Relaxed structures from a DFT study of a free-standing (-201) film of 6 cation layers cut from θ (C2/m) Al2O3; indexed on a 11.8 × 2.9 × 5.6 Å cell, 2×1 cell, with 4 H2O taken up on each face per 41 Å² cell

They can include metastable forms, forms that only their symmetry keeps from distorting, and reference structures, such as a clean host or a free molecule. Many lattices were held, and may come from another functional. Learned potentials proposed many of the starting structures, and made any amorphous part.

A film (24 Al, 16 H and 44 O atoms), relaxed in r2SCAN+rVV10:
84
Lattice="5.8074 0 0 1.4518 7.0778 0 0 0 31" pbc="T T F"
H 3.682 4.213 6.994
H 6.585 4.213 6.994
H 1.503 1.049 7.245
H 4.407 1.049 7.245
O 2.353 1.44 7.496
O 5.257 1.44 7.496
H 2.144 2.406 7.497
H 5.047 2.406 7.497
O 1.6 4.147 7.495
O 4.504 4.147 7.495
H 2.766 0.956 9.053
H 5.67 0.956 9.053
Al 1.479 4.632 9.175
Al 4.383 4.632 9.175
O 2.93 5.558 9.576
O 5.834 5.558 9.576
O 2.898 0.78 10.027
O 5.802 0.78 10.027
O 1.463 3.142 10.112
O 4.366 3.142 10.112
Al 2.912 6.88 10.92
Al 5.816 6.88 10.92
Al 2.912 2.442 11.028
Al 5.816 2.442 11.028
O 1.462 6.184 11.863
O 4.365 6.184 11.863
O 1.447 1.447 11.992
O 4.351 1.447 11.992
O 2.91 3.839 12.244
O 5.814 3.839 12.244
Al 1.458 4.667 12.741
Al 4.362 4.667 12.741
Al 1.448 1.335 13.773
Al 4.351 1.335 13.773
O 2.899 2.149 14.325
O 5.803 2.149 14.325
O 1.451 4.524 14.531
O 4.355 4.524 14.531
O 2.901 6.83 14.53
O 5.805 6.83 14.53
Al 2.901 3.582 15.518
Al 5.805 3.582 15.518
Al 1.45 6.175 15.519
Al 4.353 6.175 15.519
O 1.449 2.92 16.495
O 4.353 2.92 16.495
O 2.902 5.245 16.511
O 5.806 5.245 16.511
O 2.901 0.525 16.718
O 5.805 0.525 16.718
Al 1.449 1.345 17.267
Al 4.353 1.345 17.267
Al 2.902 5.116 18.295
Al 5.805 5.116 18.295
O 1.45 5.927 18.84
O 4.353 5.927 18.84
O 1.447 1.214 19.054
O 4.351 1.214 19.054
O 2.9 3.553 19.08
O 5.804 3.553 19.08
Al 1.448 2.882 20.039
Al 4.352 2.882 20.039
Al 2.902 0.251 20.065
Al 5.805 0.251 20.065
O 2.9 1.943 20.984
O 5.804 1.943 20.984
O 2.903 6.651 21.012
O 5.806 6.651 21.012
O 1.447 4.22 21.329
O 4.351 4.22 21.329
Al 2.897 5.089 21.819
Al 5.801 5.089 21.819
H 2.872 1.991 21.98
H 5.776 1.991 21.98
O 2.765 2.315 23.631
O 5.669 2.315 23.631
O 2.821 5.085 23.568
O 5.725 5.085 23.568
H 2.749 3.3 23.729
H 5.653 3.3 23.729
H 1.874 2.029 23.89
H 4.778 2.029 23.89
H 3.648 5.328 24.006
H 6.552 5.328 24.006

A film (24 Al, 16 H and 44 O atoms), relaxed in r2SCAN+rVV10:
84
Lattice="5.8074 0 0 1.4518 7.0778 0 0 0 31" pbc="T T F"
H 3.684 4.211 6.975
H 6.588 4.211 6.975
H 1.509 1.047 7.227
H 4.413 1.047 7.227
O 2.359 1.438 7.478
O 5.263 1.438 7.478
H 2.149 2.405 7.479
H 5.052 2.405 7.479
O 1.603 4.145 7.477
O 4.506 4.145 7.478
H 2.77 0.955 9.035
H 5.674 0.955 9.035
Al 1.481 4.63 9.157
Al 4.385 4.63 9.157
O 2.932 5.557 9.558
O 5.836 5.557 9.558
O 2.901 0.779 10.009
O 5.804 0.779 10.009
O 1.465 3.14 10.094
O 4.369 3.14 10.094
Al 2.915 6.879 10.902
Al 5.818 6.879 10.902
Al 2.915 2.44 11.01
Al 5.818 2.44 11.01
O 1.464 6.182 11.844
O 4.368 6.182 11.844
O 1.45 1.446 11.976
O 4.354 1.446 11.976
O 2.913 3.837 12.225
O 5.817 3.837 12.225
Al 1.461 4.666 12.721
Al 4.365 4.666 12.721
Al 1.452 1.333 13.757
Al 4.355 1.333 13.757
O 2.904 2.148 14.311
O 5.807 2.148 14.311
O 1.455 4.521 14.51
O 4.359 4.521 14.51
O 2.907 6.827 14.51
O 5.81 6.827 14.51
Al 2.905 3.587 15.497
Al 5.809 3.587 15.497
Al 1.455 6.173 15.502
Al 4.358 6.173 15.502
O 1.453 2.933 16.489
O 4.357 2.933 16.489
O 2.905 5.239 16.49
O 5.809 5.239 16.49
O 2.909 0.534 16.688
O 5.812 0.534 16.688
Al 1.457 1.35 17.242
Al 4.361 1.35 17.242
Al 2.9 5.096 18.278
Al 5.804 5.096 18.278
O 1.448 5.924 18.774
O 4.352 5.924 18.774
O 1.459 1.237 19.023
O 4.362 1.237 19.023
O 2.897 3.579 19.155
O 5.801 3.579 19.155
Al 2.898 0.243 19.989
Al 5.802 0.243 19.989
Al 1.447 2.883 20.097
Al 4.35 2.883 20.097
O 2.896 6.622 20.906
O 5.8 6.622 20.906
O 2.912 1.905 20.989
O 5.815 1.905 20.989
O 1.429 4.205 21.441
O 4.333 4.205 21.441
Al 2.88 5.132 21.842
Al 5.784 5.132 21.842
H 3.04 1.729 21.964
H 5.944 1.728 21.964
H 0.755 0.278 23.52
H 3.659 0.278 23.52
O 0.545 1.244 23.522
O 3.449 1.245 23.522
O 2.755 5.616 23.522
O 5.659 5.616 23.522
H 1.395 1.635 23.773
H 4.299 1.636 23.773
H 3.577 5.55 24.025
H 6.481 5.55 24.025

A film (24 Al, 16 H and 44 O atoms), relaxed in r2SCAN+rVV10:
84
Lattice="5.8074 0 0 1.4518 7.0778 0 0 0 31" pbc="T T F"
H 3.606 4.43 7.009
H 6.51 4.43 7.009
H 1.027 0.65 7.125
H 3.93 0.65 7.125
H 1.602 6.457 7.285
H 4.506 6.457 7.285
O 0.135 0.364 7.384
O 3.039 0.364 7.383
O 1.529 4.674 7.447
O 4.433 4.674 7.447
H 2.932 0.689 9.035
H 5.836 0.689 9.035
Al 1.454 4.671 9.196
Al 4.358 4.671 9.196
O 2.905 5.539 9.687
O 5.809 5.539 9.687
O 2.904 0.738 10.031
O 5.808 0.738 10.031
O 1.449 3.109 10.002
O 4.353 3.109 10.002
Al 2.902 2.431 10.949
Al 5.806 2.431 10.949
Al 2.905 6.878 10.977
Al 5.809 6.878 10.977
O 1.453 6.207 11.936
O 4.357 6.207 11.936
O 1.454 1.468 11.96
O 4.358 1.468 11.96
O 2.904 3.834 12.175
O 5.808 3.834 12.175
Al 1.453 4.644 12.722
Al 4.356 4.644 12.721
Al 1.454 1.339 13.748
Al 4.357 1.339 13.748
O 2.906 2.158 14.294
O 5.809 2.158 14.294
O 1.453 4.518 14.508
O 4.357 4.518 14.508
O 2.905 6.844 14.525
O 5.809 6.844 14.525
Al 2.905 3.58 15.502
Al 5.809 3.58 15.502
Al 1.453 6.18 15.498
Al 4.357 6.18 15.498
O 1.453 2.915 16.475
O 4.357 2.915 16.475
O 2.906 5.241 16.492
O 5.809 5.241 16.492
O 2.905 0.523 16.706
O 5.809 0.523 16.706
Al 1.454 1.342 17.252
Al 4.357 1.342 17.252
Al 2.907 5.115 18.278
Al 5.811 5.115 18.278
O 1.456 5.925 18.825
O 4.359 5.925 18.825
O 1.453 1.213 19.04
O 4.357 1.213 19.04
O 2.907 3.552 19.064
O 5.81 3.552 19.064
Al 1.455 2.881 20.023
Al 4.358 2.881 20.023
Al 2.908 0.25 20.05
Al 5.811 0.25 20.05
O 2.907 1.943 20.969
O 5.81 1.943 20.969
O 2.909 6.65 20.997
O 5.813 6.65 20.997
O 1.454 4.219 21.314
O 4.358 4.219 21.314
Al 2.905 5.088 21.804
Al 5.808 5.088 21.804
H 2.879 1.992 21.965
H 5.783 1.992 21.965
O 2.773 2.317 23.616
O 5.677 2.317 23.616
O 2.83 5.085 23.553
O 5.734 5.085 23.553
H 2.757 3.302 23.715
H 5.661 3.302 23.715
H 1.882 2.031 23.875
H 4.786 2.031 23.875
H 3.657 5.328 23.991
H 6.561 5.328 23.991

A film (24 Al, 16 H and 44 O atoms), relaxed in r2SCAN+rVV10:
84
Lattice="5.8074 0 0 1.4518 7.0778 0 0 0 31" pbc="T T F"
H 2.2 4.412 7.017
H 5.103 4.412 7.017
H 0.86 0.638 7.103
H 3.764 0.638 7.103
H 1.418 6.461 7.29
H 4.322 6.461 7.29
O 2.875 0.369 7.386
O 5.778 0.369 7.385
O 1.376 4.673 7.451
O 4.279 4.673 7.451
H 2.889 0.695 9.04
H 5.792 0.695 9.04
Al 1.451 4.677 9.2
Al 4.355 4.677 9.2
O 2.905 5.547 9.688
O 5.809 5.547 9.688
O 2.9 0.745 10.035
O 5.804 0.745 10.035
O 1.453 3.116 10.008
O 4.357 3.116 10.008
Al 2.904 2.437 10.953
Al 5.807 2.437 10.953
Al 2.903 6.884 10.98
Al 5.807 6.884 10.98
O 1.452 6.212 11.939
O 4.356 6.212 11.939
O 1.45 1.473 11.964
O 4.354 1.473 11.964
O 2.904 3.839 12.179
O 5.808 3.839 12.179
Al 1.453 4.649 12.724
Al 4.356 4.649 12.724
Al 1.451 1.343 13.75
Al 4.355 1.343 13.75
O 2.903 2.161 14.297
O 5.807 2.161 14.297
O 1.452 4.522 14.509
O 4.355 4.522 14.509
O 2.904 6.846 14.524
O 5.807 6.846 14.524
Al 2.903 3.583 15.502
Al 5.807 3.583 15.502
Al 1.452 6.182 15.498
Al 4.355 6.182 15.498
O 1.451 2.919 16.476
O 4.355 2.919 16.476
O 2.903 5.244 16.491
O 5.807 5.244 16.491
O 2.904 0.526 16.704
O 5.808 0.526 16.704
Al 1.453 1.345 17.25
Al 4.356 1.345 17.25
Al 2.903 5.117 18.276
Al 5.807 5.117 18.276
O 1.452 5.927 18.822
O 4.355 5.927 18.822
O 1.454 1.215 19.037
O 4.357 1.215 19.037
O 2.904 3.554 19.061
O 5.808 3.554 19.061
Al 2.902 0.252 20.047
Al 5.806 0.252 20.047
Al 1.453 2.882 20.02
Al 4.357 2.882 20.02
O 2.907 1.944 20.965
O 5.811 1.944 20.965
O 2.901 6.651 20.992
O 5.805 6.651 20.992
O 1.45 4.219 21.312
O 4.353 4.219 21.312
Al 2.903 5.09 21.8
Al 5.807 5.09 21.8
H 2.919 1.993 21.961
H 5.823 1.993 21.961
O 2.978 5.092 23.55
O 5.881 5.092 23.55
O 2.935 2.317 23.613
O 5.839 2.317 23.613
H 2.938 3.302 23.709
H 5.842 3.303 23.709
H 2.046 2.046 23.896
H 4.95 2.046 23.896
H 2.153 5.35 23.983
H 5.057 5.35 23.983
